{"compound": "the reaction Rh(CH2CHCH2)* + O* → Rh* + CH2CH(CH2)O* on Rh(100)", "method": "rev-vdW-DF2", "remark": "this method missed its lab check; the saddle is only one stage's, and another may be higher; DFT didn't follow the whole path", "activation barrier from reactants adsorbed at infinite separation [eV]": 1.59}
{"compound": "reaction Ir(EtCp)(CO)2* + O* → Ir(cyclo[C(CHCH3)CHCHCHCH])(CO)2* + OH* on Ir(111) precovered with 7.4 O per nm²", "system": "1.61 nm² cell", "method": "r2SCAN+rVV10//rev-vdW-DF2", "remark": "the same calculation in rev-vdW-DF2 missed its lab check on clean surfaces' barriers", "activation barrier from reactants adsorbed at infinite separation [eV]": 1.15}